Simulation summary

Q: What does r²SCAN with semicore states give for an O atom (bonded to 1 In, 2 Ga and 1 Zn at 1.89 to 2.48 Å) in amorphous 2:1:2 indium-gallium-zinc oxide (melt-quench model no. 4, without defects) (remark: such values missed their lab check; a learned potential made the glass; the sign means little, as η is near 1)?
A: The quadrupole coupling C_Q of ¹⁷O is -1.60 MHz.

Task: estimate the r²SCAN result for an O atom (bonded to 3 In; 3.10 Å from the defect) at an O vacancy (charge 0; the missing O was bonded to 3 In; nearest metals In at 1.7 Å, In at 2.0 Å, In at 2.6 Å, In at 3.8 Å and In at 3.8 Å) in non-crystalline In₂O₃ (remark: such values missed their lab check; a learned potential made the glass; it may ionize in a larger cell).
Answer: quadrupole coupling C_Q of ¹⁷O 4.43 MHz and field-gradient asymmetry η 0.59